{"formula": "W2CoRu5", "sg": "I4/mmm", "xc": "PET-OMat-S (machine-learned potential)", "enthalpy of formation [eV atom⁻¹]": -0.01}